First-principles data

| crystal | system | functional | interatomic distance R(B-Br) for the bond cleaved during the reaction [angstrom] | MBO of the B–Br bond that breaks in the reaction | interatomic distance R(Ti-Cl) for the bond cleaved during the reaction [angstrom] | MBO of the Ti–Cl bond that breaks in the reaction | B–Cl distance (bond formed in the reaction) [angstrom] | Mayer bond order (MBO) of the B–Cl bond created during the reaction |
|---|---|---|---|---|---|---|---|---|
| activated complex through which BBr3 and TiCl4 exchange ligands in the gas phase to form BBr2Cl and TiBrCl3 | step 1 of the 2-step path with 2S+1 = 1 | ωB97X-D3(BJ) | 1.97 | 1.06 | 2.27 | 0.90 | 2.37 | 0.38 |